crystal  case  theory  remark  optical permittivity perpendicular to c  optical permittivity along c
AlN (wurtzite), La content 16.7% of cation sites  no applied stress, one SQS realization with cell contents Al₄₀La₈N₄₈  PBEsol  the same calculation in r2SCAN+rVV10 missed its lab check  5.64  5.77
zinc- and niobium-codoped wurtzite GaN, with 33.3% and 16.7% of cation sites occupied, respectively  no applied stress, one SQS realization with cell contents Ga₂₄Zn₁₆Nb₈N₄₈  PBEsol  the same calculation in r2SCAN+rVV10 missed its lab check  7.40  7.87
AlN (wurtzite), Sc content 33.3% of cation sites  (0001) film, -2% biaxial strain, one Al₃₂Sc₁₆N₄₈ SQS  r²SCAN  the same calculation in r2SCAN+rVV10 missed its lab check  4.93  5.14
wurtzite GaN with Mg on 6.25% of the cation sites and W on 2.08% of the cation sites  stress-free, one quasi-random Ga44Mg3WN48 cell  HSE06  the same calculation in r2SCAN+rVV10 missed its lab check  5.14  5.31
wurtzite AlN with Ca on 8.33% of the cation sites and O on 8.33% of the anion sites  stress-free, one quasi-random Al44Ca4N44O4 cell  HSE06  the same calculation in r2SCAN+rVV10 missed its lab check  4.11  4.27
(C, O)-codoped wurtzite Al₀.₇₅Sc₀.₂₅N (4.17% and 4.17% of anion sites, respectively)  no applied stress, one SQS realization with cell contents Al₃₆Sc₁₂C₂N₄₄O₂  r2SCAN+rVV10  this method missed its lab check  4.83  5.22
magnesium- and tin-codoped wurtzite AlN, with 25% and 25% of cation sites occupied, respectively  no applied stress, one SQS realization with cell contents Al₂₄Mg₁₂Sn₁₂N₄₈  r²SCAN  the same calculation in r2SCAN+rVV10 missed its lab check  4.99  5.22
wz-AlN with O impurities on 6.25% of anion lattice sites, compensated by vacancies on 2.08% of cation lattice sites  epitaxial (0001) film, in-plane biaxial strain of +3%, Al₄₇N₄₅O₃ supercell  r²SCAN  the same calculation in r2SCAN+rVV10 missed its lab check  4.16  4.28
GaN (wurtzite), Sc content 25% of cation sites  (0001) film, -3% biaxial strain, one Ga₃₆Sc₁₂N₄₈ SQS  PBEsol  the same calculation in r2SCAN+rVV10 missed its lab check  6.04  6.33
zinc- and titanium-codoped wurtzite GaN, with 16.7% and 16.7% of cation sites occupied, respectively  (0001) film, +2% biaxial strain, one Ga₃₂Zn₈Ti₈N₄₈ SQS  LDA  the same calculation in r2SCAN+rVV10 missed its lab check  6.75  7.02
wurtzite Al0.83Sc0.17N with Lu on 8.33% of the cation sites  stress-free, one quasi-random Al36Sc8Lu4N48 cell  HSE06  the same calculation in r2SCAN+rVV10 missed its lab check  4.61  4.82
AlN (wurtzite), In content 33.3% of cation sites  (0001) film, -1% biaxial strain, one Al₃₂In₁₆N₄₈ SQS  r²SCAN  the same calculation in r2SCAN+rVV10 missed its lab check  4.95  5.21
scandium-doped wurtzite AlN (41.7% of cation sites) with dopants filling consecutive basal planes in turn  fully relaxed Al₂₈Sc₂₀N₄₈ supercell  PBEsol  the same calculation in r2SCAN+rVV10 missed its lab check  5.68  5.74
wurtzite AlN with substitutional Zn (4.17% of cations) and substitutional O (4.17% of anions)  no applied stress, one SQS realization with cell contents Al₄₆Zn₂N₄₆O₂  r²SCAN  the same calculation in r2SCAN+rVV10 missed its lab check  4.18  4.37
wurtzite AlN with Ga on 8.33% of the cation sites and Y on 8.33% of the cation sites  stress-free, one quasi-random Al40Ga4Y4N48 cell  LDA  the same calculation in r2SCAN+rVV10 missed its lab check  4.89  5.04
Al₀.₆₇Sc₀.₃₃N (wurtzite), Y content 8.33% of cation sites  (0001) film, +2% biaxial strain, one Al₂₈Sc₁₆Y₄N₄₈ SQS  r2SCAN+rVV10  this method missed its lab check  5.25  5.50
hexagonal wurtzite GaN having Mg on 12.5% of its cation sites and compensating vacancies on 4.17% of its N sites  no applied stress, one SQS realization with cell contents Ga₄₂Mg₆N₄₆  LDA  the same calculation in r2SCAN+rVV10 missed its lab check; the gap is narrow, which makes responses unsure  6.43  6.50
La-doped wurtzite AlN (8.33% of cations replaced), dopants in full columns along [0001]  fully relaxed Al₄₄La₄N₄₈ supercell  r²SCAN  the same calculation in r2SCAN+rVV10 missed its lab check  4.66  4.73
hexagonal wurtzite AlN having Mg on 18.8% of its cation sites and compensating vacancies on 6.25% of its N sites  no applied stress, one SQS realization with cell contents Al₃₉Mg₉N₄₅  HSE06  the same calculation in r2SCAN+rVV10 missed its lab check  4.22  4.45
sodium- and yttrium-codoped wurtzite ZnO, with 4.17% and 4.17% of cation sites occupied, respectively  no applied stress, one SQS realization with cell contents Zn₄₄Na₂Y₂O₄₈  PBEsol  the same calculation in r2SCAN+rVV10 missed its lab check  4.92  4.99
Al₀.₆₇Sc₀.₃₃N (wurtzite), Y content 16.7% of cation sites  (0001) film, -2% biaxial strain, one Al₂₄Sc₁₆Y₈N₄₈ SQS  PBEsol  the same calculation in r2SCAN+rVV10 missed its lab check  5.88  6.10
lithium- and gallium-codoped wurtzite ZnO, with 4.17% and 4.17% of cation sites occupied, respectively  no applied stress, one SQS realization with cell contents Zn₄₄Li₂Ga₂O₄₈  r2SCAN+rVV10  this method missed its lab check  4.26  4.32
wurtzite GaN with In on 33.3% of the cation sites  (0001) film at -3% biaxial strain, one quasi-random Ga32In16N48 cell  LDA  the same calculation in r2SCAN+rVV10 missed its lab check  6.31  6.77
wurtzite GaN with Sc on 33.3% of the cation sites  (0001) film at -2% biaxial strain, one quasi-random Ga32Sc16N48 cell  r²SCAN  the same calculation in r2SCAN+rVV10 missed its lab check  5.67  5.87